Simulation summary

WC gives the Si_Co^{0} defect in CoNi2Si6 in C2/m (36 atoms per supercell) a density of states N(E) averaged over approximately EF ± 0.4 eV of 0.270 states/eV per atom. DFT-r2SCAN predicts that the S_N defect (next to 1 Hf, 3 Ti and 2 Zr) in HfZr2Ti3N6 in Cm (16.7% S-doped) has a density of states N(E) averaged over approximately EF ± 0.4 eV of 0.398 states/eV per atom. DFT-PBEsol gives a neutral Pt vacancy in L12 Pt3Pb in Pm-3m (32-atom cell) a density of states N(E) averaged over approximately EF ± 0.4 eV of 0.338 states/eV per atom. DFT-PBEsol predicts that AuCu3-type ScIn3 in Pm-3m has a density of states N(E) averaged over approximately EF ± 0.4 eV of 0.414 states/eV per atom. DFT-PBEsol gives Si4GeSn3 in P2 a density of states N(E) averaged over approximately EF ± 0.4 eV of 0.082 states/eV per atom, a VRH shear modulus G of 38.44 GPa and a VRH Young's modulus of 96.34 GPa. DFT-PBE predicts that CuCr2S4 in I41/amd has a density of states N(E) averaged over approximately EF ± 0.4 eV of 0.407 states/eV per atom, a spin polarisation in the vicinity of the Fermi level of 81.22 % and a maximum local spin moment of 2.713 μ_B. DFT-PBE predicts that the Sn_As defect (next to 3 B and 1 Ga) in InGaBAs3 in P3m1 (1-in-12 replacement) has a density of states N(E) averaged over approximately EF ± 0.4 eV of 0.119 states/eV per atom. DFT-PBE predicts that MnFePt6 in P4/mmm has a density of states N(E) averaged over approximately EF ± 0.4 eV of 0.896 states/eV per atom, a spin polarisation in the vicinity of the Fermi level of -6.53 % and a maximum local spin moment of 3.822 μ_B.